{"formula": "U4B3C5", "sg": "Pmm2, #25", "xc": "PBEsol", "V/N [A^3/atom]": 11}